Calculated properties

[an optimally tuned hybrid with spin-orbit coupling] CuAg2PS4 (space group No. 82): calculated energy band gap = 2.59 eV